First-principles data

1. CaMoMnP2 (space group I-4m2, #119): MS-PBEl (remark: doubtful: it includes the strain energy of another functional's geometry) enthalpy of formation -0.63 eV per atom
2. Cd7Cu (space group Cmmm, #65): PET-MAD-S 1.6 (machine-learned potential) enthalpy of formation 0.02 eV per atom
3. Mg2SbAs3 (space group Cmc21): PBEsol+D3(BJ) enthalpy of formation -0.09 eV per atom
4. Nb3Ir2 (space group P4/mmm, #123): SOGGA11 enthalpy of formation -0.44 eV per atom